Within r2SCAN meta-GGA, BaSr2Ti3O9 (P-3m1) (ε_biax = +1.6% in the (0001) plane) is found to have an effective mass of electrons of 0.63 m_0. C2Cl2FNS (P2_12_12_1) was studied in rVV10, where its effective mass of electrons equals 2.63 m_0. Within r2SCAN meta-GGA, Mg2SiGeO6 (C2/m) is found to have an effective mass of electrons of 0.38 m_0. MgZn3Se2Te2 (Cmm2) was studied in r2SCAN meta-GGA, where its effective mass of electrons equals 0.15 m_0. Li4OBr2 (I4/mmm) (ε_biax = -1% in the (110) plane) was studied in DFT (PBEsol), where its effective mass of electrons equals 0.42 m_0. Within r2SCAN+rVV10, Ba2CrNbO6 (Fm-3m) (under uniaxial strain of +0.8% in the [111] direction) (remark: not the ground state) is found to have an effective mass of electrons of 0.61 m_0. Within HSE06+D3(BJ), P4S9 (P2_1/c) (uniaxial strain ∥ [100]: +2%, transverse dimensions constant) (remark: doubtful) is found to have an effective mass of electrons of 1.50 m_0. NaCaIrH6 (P4/nmm) was studied in HSE06 hybrid DFT, where its effective mass of electrons equals 0.53 m_0. Within r2SCAN meta-GGA, Sb4Ta2O11 (P-1) (+3% biaxial strain in the (001) plane) (remark: doubtful) is found to have an effective mass of electrons of 0.94 m_0. Within rSCAN, KSnP (P6_3mc) (remark: doubtful) is found to have an effective mass of electrons of 0.34 m_0. Within HSE06+D3(BJ), C7H13ClN2O5 (P2_1/c) (+2.4% shear, axes [001] and [010]) is found to have an effective mass of electrons of 3.71 m_0. Within DFT (PBEsol), In3Ga4AlP8 (Pm) is found to have an effective mass of electrons of 0.12 m_0. SrPb2SnTe3S (Pm) was studied in r2SCAN meta-GGA, where its effective mass of electrons equals 0.34 m_0. H3Se2 (P1) was studied in rev-vdW-DF2, where its effective mass of electrons equals 0.46 m_0. Within mBJ, Ba3As2S8 (P-3m1) (ε_biax = +1.5% in the (0001) plane) is found to have an effective mass of electrons of 0.51 m_0. CaGa2Se2Te2 (Cccm) was studied in DFT (PBEsol), where its effective mass of electrons equals 0.31 m_0.